{"formula": "A-lanthanum oxide", "case": "complex of an Al-on-La substitution and an Y-on-La substitution, charge +1, spin 1/2, about C1 symmetry, nucleus: La with 7 O at 2.35 to 2.69 Å, 2.6 Å from the atom with the most spin", "xc": "DD-PBE0 on HSE06 geometries", "remark": "a lower, rearranged state exists; the isotropic part lacks core polarization", "isotropic ¹³⁹La hyperfine coupling a [MHz]": -27.6, "axial ¹³⁹La hyperfine coupling b (A∥ = a + 2b) [MHz]": 4.86}